Computed values

Task: estimate the r²SCAN+rVV10 result for ordered OsTe$_{1.5}$Se$_{0.5}$ (P2$_{1}$).
Answer: volume 21.0 Å^3/atom

Task: estimate the r2SCAN meta-GGA result for Al$_{3}$IrTa$_{2}$ (R$\bar{3}$m).
Answer: volume 15.3 Å^3/atom

Task: estimate the r²SCAN+rVV10 result for RbSn2As2 (C2/m).
Answer: volume 29.3 Å^3/atom

Q: What does r2SCAN meta-GGA give for Au$_{2}$MoW$_{2}$Si$_{5}$ (P4/nmm)?
A: The volume is 14.8 Å^3/atom.